First-principles data

Compound & System & Theory & Peak restoring force on the SiF group [eV/Å] & SiF height relative to its initial position at maximum force [Å] & Polar ejection angle θ of SiF at the moment of escape [degrees] & in-plane COM kinetic energy of the outgoing SiF as it escapes the surface [eV] & ro-vibrational KE of SiF upon detachment from the surface [eV] & Total kinetic energy of the slab atoms at the moment the SiF comes clear [eV] \\
\hline
(111)-oriented Si slab terminated with one Cl per top atom and then given 2.6 F-for-Cl substitutions per nm² & recoil ejection of SiF from the surface, 1.15 nm² cell, 0 K, one simulation of a 7.731 eV kick along the outward normal to the whole SiF unit, which is anchored by 3 Si-Si bonds and whose Si sits 2.06 Å below the top atom & r2SCAN molecular dynamics & 4.54 & 1.03 & 2 & 0.00 & 0.03 & 0.67 \\